Computed values

Compound  Symmetry  Case  Method  Remark  Result
yttrium zirconium nitride (Y4ZrN5)  No. 71  -  r2SCAN meta-GGA  -  net magnetization 0.00 μB/atom
magnesium palladium antimonide (Mg4Pd5Sb4)  No. 215  -  r2SCAN+rVV10  -  K0 100 GPa
petříčekite (copper diselenide)  -  (010) slab  RPBE  -  DFT (RPBE) adsorption energy for C* 3.91 eV
Cu4CdZnSn2S8  No. 111  (112) slab  r2SCAN meta-GGA  may be polar  surface energy σ 0.51 J/m^2